Calculated properties

Within r2SCAN on HSE06 geometries, a pair made of interstitial fluorine and iron on the gallium site in wurtzite gallium nitride (P6<sub>3</sub>mc, no. 186) (charge -1, spin 5/2, about Cs symmetry, nucleus: Ga with 4 N at 1.91 to 1.95 Å, 3.2 Å from the atom with the most spin, mean of 2 alike) (remark: the isotropic part lacks core polarization; in a test radical the isotropic part was over 25% off the all-electron value) is found to have a ⁶⁹Ga isotropic hyperfine coupling of 4.43 MHz and an anisotropic part (A∥ − a<sub>iso</sub>)/2 of the ⁶⁹Ga hyperfine interaction of 0.81 MHz. Within HSE06 ΔSCF on r2SCAN+rVV10 geometries, a C atom (in C6H16NSi; bonded to H, N and 2 C; one of 2 alike) of the adsorbed product of the step SiH3* → SiH2* + H* (earlier: SiH3(NiPr2) dissociates at its bond to NiPr2) on clean α-Al<sub>2</sub>O<sub>3</sub>(0001) surface (at a coverage of 0.73/nm²) (remark: its lab check passed, but had no case like this; the product may have lower forms) is found to have a C 1s BE (vs. E<sub>vac</sub> of the adsorbate-free surface, one-point calibration to experiment) of 290.27 eV.